Computed values

## reaction Al(CH3CH(CH2)CH3)2(iPr-amd)* → Al(CH3CH(CH2)CH3)(iPr-amd)* + CH3CH(CH2)CH3* on Al/Cu-terminated η2-CuAl(001) (axes b < c < a), iPr-amd: N,N'-diisopropylacetamidinate
harmonic transition-state theory on optB88-vdW//rev-vdW-DF2 results
remark: the same calculation in rev-vdW-DF2 missed its lab check on barriers
log10 of the rate constant of the forward reaction in s⁻¹ at 200 °C: 10.1
log10 of the rate constant of the forward reaction in s⁻¹ at 300 °C: 10.7
log10 of the rate constant of the forward reaction in s⁻¹ at 400 °C: 11.2
log₁₀(k_−1/s⁻¹), reverse step, per site with θ = 1 for each reacting adsorbate, T = 300 °C: 0.8
log10 of the reactive sticking probability at 300 °C: 0.0

## reaction MoH2Cp2* → MoHCp2* + H* on Si-terminated Mo5Si3(110)
harmonic transition-state theory on optB88-vdW//rev-vdW-DF2 results
remark: the same calculation in rev-vdW-DF2 missed its lab check on barriers
log10 of the rate constant of the forward reaction in s⁻¹ at 200 °C: 11.9
log10 of the rate constant of the forward reaction in s⁻¹ at 300 °C: 12.2
log10 of the rate constant of the forward reaction in s⁻¹ at 400 °C: 12.5
log₁₀(k_−1/s⁻¹), reverse step, per site with θ = 1 for each reacting adsorbate, T = 300 °C: 6.2
log10 of the reactive sticking probability at 300 °C: 0.0